Computed values

| Formula | Space group | Case | Theory | Remark | Result |
|---|---|---|---|---|---|
| YNb$_{6}$Sn$_{6}$ | P6/mmm | 119Sn Mössbauer spectroscopy | r²SCAN | - | mean IS (vs. CaSnO$_{3}$ or SnO$_{2}$) 1.80 mm/s |
| Sr$_{2}$YPaP$_{4}$ | P2/m | - | r²SCAN+rVV10 | - | average volume per atom 25.6 A^3/atom |
| VO(SO$_{4}$) | P$\bar{1}$ | - | HSE06 | - | theoretical E$_{gap}$ 1.70 eV |
| Mg$_{3}$(BO$_{3}$)$_{2}$ | R$\bar{3}$c | - | r²SCAN | - | theoretical minimum vertical gap between the valence and conduction bands 4.95 eV |
| Pr$_{2}$Mo$_{4}$O$_{15}$ | P$\bar{1}$ | - | r²SCAN | - | C11 89.6 GPa; C12 31.2 GPa; C13 36.7 GPa; C22 102 GPa; C23 40.8 GPa; C33 108 GPa |
| Ag$_{2}$GaAlO$_{4}$ | I$\bar{4}$ | - | r²SCAN | - | magnitude of e²qQ/h at the Al site 0.041 MHz; position of the highest-frequency peak in the aluminum NQR spectrum 0.012 MHz; main component V$_{zz}$ of the EFG tensor at O 4.24 ×10²¹ V/m²; η$_{Q}$(O) 0.57; magnitude of e²qQ/h at the O site 2.62 MHz; position of the highest-frequency peak in the oxygen NQR spectrum 0.745 MHz |
| Sr2Pd2Ag3 | C2/m | - | r²SCAN | - | interband imaginary permittivity ε″ at 3 eV 7.3; interband imaginary permittivity ε″ at 5 eV 4.2 |
| V$_{2}$Zn$_{3}$ | I4/mmm | - | r²SCAN | - | maximum ρλ over the transport axes 26.7 ×10⁻¹⁶ Ω m² |
| HfTi$_{2}$IrAu$_{2}$Al$_{3}$ | Amm2 | - | r²SCAN | - | incompressibility 155 GPa |
| BaRh$_{4}$Sn$_{6}$ | I$\bar{4}$2m | - | r²SCAN | - | CIELAB lightness L* 78; a* coordinate in CIELAB color space -2; CIELAB yellow-blue coordinate b* 1; CIE 1976 a,b chroma 2 |
| Rb$_{2}$SmTmS$_{4}$ | P2/m | - | r²SCAN+rVV10 | 4f levels left out | theoretical minimum vertical gap between the valence and conduction bands 2.56 eV |
| C$_{15}$H$_{20}$O$_{3}$ | P2$_{1}$ | - | r²SCAN+rVV10 | - | shortest C–H bond length 1.09 Å; shortest C–O bond length 1.21 Å; nearest-neighbour spacing d(C–C) 1.34 Å |
| Ba$_{2}$Ag$_{2}$Ga$_{3}$ | C2/m | - | r²SCAN | - | Ga 4p orbital occupancy per atom 2.6; occupied Ga 4p band center relative to the Fermi level -2.41 eV |
| La$_{2}$RhIrAs$_{2}$O$_{2}$ | P$\bar{4}$m2 | - | r²SCAN | - | dip position in the reflection spectrum 700 nm; reflectance at the dip 29 % |
| NiRhIO$_{6}$ | P$\bar{3}$1c | - | r²SCAN | - | magnetic moment per atom 0.00 Bohr magnetons per atom |
| RbK3Au2Sb2 | Pm | - | r²SCAN+rVV10 shifted to the HSE06 gap | - | 589 nm refractive index along an indicatrix axis inclined at 36° to a 2.74; real part of the refractive index for E ∥ b at 589 nm 3.73; principal refractive index at 589 nm (axis inclined 52° to c) 3.96 |
| LaRhGe | P2$_{1}$/c | - | r²SCAN | - | Ge 4s orbital occupancy per atom 1.4; occupied Ge 4s band center relative to the Fermi level -8.92 eV; Ge 4p orbital occupancy per atom 2.8; occupied Ge 4p band center relative to the Fermi level -2.86 eV |
| Y$_{8}$IrCu$_{2}$ | C2/m | - | r²SCAN | - | Y 4d partial density of states at the Fermi level per eV per Y atom 0.69; Ir 5d partial density of states at the Fermi level per eV per Ir atom 0.17; Cu 3d partial density of states at the Fermi level per eV per Cu atom 0.065 |
| Hf$_{4}$C$_{2}$AsTe | P$\bar{6}$m2 | - | r²SCAN | - | N(E$_{F}$) with SOC 0.29 per eV per atom |
| K$_{2}$Mg(NH$_{2}$)$_{4}$ | P2$_{1}$/c | - | r²SCAN | - | average volume per atom 11.0 A^3/atom |
| CaYGa$_{3}$O$_{7}$ | Cmm2 | - | r²SCAN | - | main component V$_{zz}$ of the EFG tensor at Ca -4.16 ×10²¹ V/m²; η$_{Q}$(Ca) 0.53; magnitude of e²qQ/h at the Ca site 4.10 MHz; position of the highest-frequency peak in the calcium NQR spectrum 0.853 MHz; main component V$_{zz}$ of the EFG tensor at Y -12.1 ×10²¹ V/m²; η$_{Q}$(Y) 0.08 |
| CuPdTe$_{2}$ | C2/m | - | r²SCAN | - | theoretical E$_{gap}$ 0.00 eV |
| K5BiO5 | C2/c | - | r²SCAN | - | conduction-band effective mass 0.62 mₑ |
| Ti$_{3}$CBi | Cmcm | - | r²SCAN | - | unscreened plasma frequency 3.00 eV; Fermi-surface rms average of v$_{F}$ 3.15 ×10⁵ m/s; figure of merit ρ$_{0λ}$ 18.0 ×10⁻¹⁶ Ω m²; minimum plasma frequency 1.78 eV; maximum plasma frequency 4.03 eV; resistivity–mean free path product along the best axis 10.4 ×10⁻¹⁶ Ω m² |
| Ba$_{8}$Ag$_{2}$As | Cm | - | r²SCAN | - | average volume per atom 49.3 A^3/atom |
| Zr$_{2}$Co$_{3}$Sn | P6$_{3}$/mmc | - | r²SCAN | - | antiferromagnetic-to-paramagnetic transition temperature 697 K; molecular-field ordering temperature 1410 K; Weiss temperature 1070 K; total magnon bandwidth W$_{mag}$ 751 meV; maximum spin wave speed c$_{max}$ 40 km/s |
| ScRh2Cu | P4/mmm | - | r²SCAN | - | normalized volume derivative of the magnetic moment, (V/M)(dM/dV) 1.98; bulk modulus 174 GPa |
| BaSrSb4 | Pm | - | r²SCAN+rVV10 | - | dip position in the reflection spectrum 610 nm; reflectance at the dip 43 % |
| Ba$_{6}$Rh$_{2}$IBr$_{3}$ | C2/m | - | r²SCAN+rVV10 | - | average Bader volume per Ba atom 30.8 Å³; average Bader volume per Rh atom 40.6 Å³; average Bader volume per I atom 47.9 Å³; average Bader volume per Br atom 42.7 Å³ |
| Li2Ca3MgSi2N6 | C2/m | - | r²SCAN + spin-orbit coupling | - | SOC-corrected r2SCAN band gap 3.12 eV |
| Cr$_{5}$Rh$_{6}$As | Immm | - | r²SCAN | - | normalized volume derivative of the magnetic moment, (V/M)(dM/dV) 1.07; bulk modulus 193 GPa |
| BaCu$_{4}$F$_{12}$ | Im$\bar{3}$m | - | r²SCAN | - | enthalpy of formation -2.16 eV/atom |